Within r²SCAN, an O atom (bonded to 1 In and 2 Ga; 3.38 Å from the defect) at an O vacancy (charge +2; the missing O was bonded to 3 In and 1 Ga; nearest metals In at 2.2 Å, In at 2.3 Å, Ga at 2.3 Å, In at 2.7 Å and In at 3.4 Å) in a-InGaZnO4 model prepared by cooling at 270 K/ps (remark: not checked against measurements; a learned potential made the glass; the structure isn't a minimum in HSE06; without the cell's charged background, about 0.2 eV higher per unit of positive charge; with the core hole its sign may differ) is found to have an initial-state O 1s core-level binding energy shift relative to the O average in the defect-free film of 0.45 eV and an initial-state chemical shift of the O 1s XPS binding energy from the same atom's defect-free value of 0.11 eV.